DFT results

r2SCAN run on BaPt(PO4)2 in C2/m, at 300 K finished: lattice thermal conductivity = 3.0 W/(m K), isotopically pure lattice thermal conductivity = 3.0 W/(m K), lattice thermal conductivity in 100 nm grains = 2.4 W/(m K), lattice thermal diffusivity = 1.5 mm²/s, heat capacity weighted anharmonic linewidth percent of frequency = 2.5
r2SCAN run on low cristobalite (silicon dioxide), at 300 K finished: lattice thermal conductivity = 8.0 W/(m K), isotopically pure lattice thermal conductivity = 8.0 W/(m K), lattice thermal conductivity in 100 nm grains = 6.9 W/(m K), lattice thermal diffusivity = 4.7 mm²/s, heat capacity weighted anharmonic linewidth percent of frequency = 2.7 [experimental value: thermal conductivity 6 W/(m K) (α-cristobalite, 298 K, approximate value)]
r2SCAN run on strontium dodecahydro-closo-dodecaborate (SrB12H12) in P31c, at 600 K finished: lattice thermal conductivity (a) = 0.85 W/(m K), lattice thermal conductivity (b) = 0.85 W/(m K), lattice thermal conductivity (c) = 1.0 W/(m K)
r2SCAN+U+rVV10 run on manganese(IV) sulfate (Mn(SO4)2) in C2/m, at 300 K finished: lattice thermal conductivity = 5.5 W/(m K), isotopically pure lattice thermal conductivity = 5.5 W/(m K), lattice thermal conductivity in 100 nm grains = 4.5 W/(m K), lattice thermal diffusivity = 2.6 mm²/s, heat capacity weighted anharmonic linewidth percent of frequency = 1.5
r2SCAN+U+rVV10 run on Fe2(C2O4)(HPO4)2·2H2O in P-1, at 300 K finished: lattice thermal conductivity = 3.2 W/(m K), isotopically pure lattice thermal conductivity = 3.2 W/(m K), lattice thermal conductivity in 100 nm grains = 2.4 W/(m K), lattice thermal diffusivity = 1.4 mm²/s, heat capacity weighted anharmonic linewidth percent of frequency = 3.2
r2SCAN+U run on Sr2CoNbO6 in Fm-3m, at 600 K finished: lattice thermal conductivity = 4.1 W/(m K), isotopically pure lattice thermal conductivity = 4.1 W/(m K), lattice thermal conductivity in 100 nm grains = 3.8 W/(m K), lattice thermal diffusivity = 1.3 mm²/s, heat capacity weighted anharmonic linewidth percent of frequency = 4.6, cubic forces at classical thermal displacements percent of harmonic = 18
r2SCAN+U run on manganese(III) sulphate (Mn2(SO4)3) in R-3, at 300 K finished: lattice thermal conductivity (a) = 2.3 W/(m K), lattice thermal conductivity (b) = 2.3 W/(m K), lattice thermal conductivity (c) = 1.9 W/(m K)
r2SCAN run on Ca2RuH6 in Fm-3m, at 300 K finished: lattice thermal conductivity = 16 W/(m K), isotopically pure lattice thermal conductivity = 17 W/(m K), lattice thermal diffusivity = 8.1 mm²/s, heat capacity weighted anharmonic linewidth percent of frequency = 1.0